Computed values

α-cristobalite SiO₂(101) surface with a single-silanol density of 4.9 nm⁻², reaction O-H* + SiMe3Cl → O-SiMe3* + HCl (first ligand exchange), cell cross-section 1.63 nm² parallel to the surface by transition-state theory on rev-vdW-DF2//r2SCAN+rVV10 (remark: r2SCAN+rVV10 missed its lab check on barriers) => log10 of the rate in s⁻¹ per unoccupied site for gas-phase reactant at 1 Torr crossing the barrier at 100 °C -7.2, log10 of the rate in s⁻¹ per unoccupied site for gas-phase reactant at 1 Torr crossing the barrier at 200 °C -5.7, log10 of the rate in s⁻¹ per unoccupied site for gas-phase reactant at 1 Torr crossing the barrier at 300 °C -4.6, log10 of the rate in s⁻¹ per unoccupied site for gas-phase reactant at 1 Torr crossing the barrier at 400 °C -3.9, log10 of the rate constant in s⁻¹ from the adsorbed state at 100 °C -1.9, log10 of the rate constant in s⁻¹ from the adsorbed state at 200 °C 1.0
H-covered Si(111) with one adatom bound to each topmost Si, etch step (*Si)SiH2(OH) + H2O(g) → *SiH + SiH2(OH)2(g) (H2O breaking the last Si-Si back bond), computational cell spanning 1.15 nm² in the surface plane by transition-state theory on r2SCAN+rVV10 (remark: this method missed its lab check on barriers) => log10 of the forward rate per vacant site (s⁻¹) from the gas at a reactant partial pressure of 1 Torr and 25 °C -14.7, log10 of the forward rate per vacant site (s⁻¹) from the gas at a reactant partial pressure of 1 Torr and 250 °C -7.4, log10 of the forward rate per vacant site (s⁻¹) from the gas at a reactant partial pressure of 1 Torr and 600 °C -3.4, log10 of the rate constant in s⁻¹ for reaction from the adsorbed state at 25 °C -11.1, log10 of the rate constant in s⁻¹ for reaction from the adsorbed state at 250 °C -1.5, log10 of the rate constant in s⁻¹ for reaction from the adsorbed state at 600 °C 3.6
Si0.5Ge0.5(100)-(2×1), with one H on each dimer atom, etch step (*Ge)GeF3 + HF(g) → *GeH + GeF4(g) (HF breaking the last Ge-Ge back bond; once the site has reacted with 2 HF), 1.22 nm² cell by transition-state theory on HSE06-D3(BJ)//r2SCAN+rVV10 (remark: r2SCAN+rVV10 missed its lab check on barriers; a lower path may exist; one random arrangement of the alloy) => base-10 logarithm of the forward rate per unoccupied site in s⁻¹, from the gas at 1 Torr, 25 °C -28.4, base-10 logarithm of the forward rate per unoccupied site in s⁻¹, from the gas at 1 Torr, 250 °C -15.1, base-10 logarithm of the forward rate per unoccupied site in s⁻¹, from the gas at 1 Torr, 600 °C -7.9, log10 of the rate constant (s⁻¹) from the adsorbed state at 25 °C -24.1, log10 of the rate constant (s⁻¹) from the adsorbed state at 250 °C -8.6, log10 of the rate constant (s⁻¹) from the adsorbed state at 600 °C -0.3
(0001) surface of β-Si₃N₄ covered by 6.0 NH₂ and 6.0 NH per nm², reaction N-AlMeCl* + NH3 → N-AlCl(NH2)* + CH4 (co-reactant's ligand exchange; following N-H* + AlMe2Cl → N-AlMeCl* + CH4; the grafted Al is bonded to one N and two NH2 of the surface), cell cross-section 1.50 nm² parallel to the surface by transition-state theory on r2SCAN+rVV10 (remark: this method missed its lab check on barriers) => log10 of the rate in s⁻¹ per unoccupied site for gas-phase reactant at 1 Torr crossing the barrier at 100 °C -9.9, log10 of the rate in s⁻¹ per unoccupied site for gas-phase reactant at 1 Torr crossing the barrier at 200 °C -7.0, log10 of the rate in s⁻¹ per unoccupied site for gas-phase reactant at 1 Torr crossing the barrier at 300 °C -5.2, log10 of the rate in s⁻¹ per unoccupied site for gas-phase reactant at 1 Torr crossing the barrier at 400 °C -3.8, log10 of the rate constant in s⁻¹ from the adsorbed state at 100 °C -5.0, log10 of the rate constant in s⁻¹ from the adsorbed state at 200 °C -1.2
H-covered Ge(111) with one adatom bound to each topmost Ge, etch step (*Ge)3GeH + HCl(g) → (*Ge)3GeCl + H2(g) (HCl replacing H), computational cell spanning 1.25 nm² in the surface plane by transition-state theory on r2SCAN+rVV10 (remark: this method missed its lab check on barriers) => log10 of the forward rate per vacant site (s⁻¹) from the gas at a reactant partial pressure of 1 Torr and 25 °C -13.9, log10 of the forward rate per vacant site (s⁻¹) from the gas at a reactant partial pressure of 1 Torr and 250 °C -6.2, log10 of the forward rate per vacant site (s⁻¹) from the gas at a reactant partial pressure of 1 Torr and 600 °C -2.0, log10 of the rate constant in s⁻¹ for reaction from the adsorbed state at 25 °C -6.9